ωB97M-V with measured sublimation enthalpies gives the reaction Ni(CH2CHCH2)Cp(g) → Ni(s) + CpH(g) + 1/2 CH2CHCHCH2(g) + 1/2 C2H2(g) (remark: this method missed its lab check) a reaction enthalpy at 298 K of 0.08 eV.
ωB97M-V with measured sublimation enthalpies and rev-vdW-DF2's formation energy of the solid gives the reaction Ti(CH3)2Cp2(g) + 2 SiH4(g) → TiSi2(s) + 4 C2H2(g) + 4 CH4(g) (remark: this method missed its lab check) a reaction enthalpy at 298 K of 3.55 eV.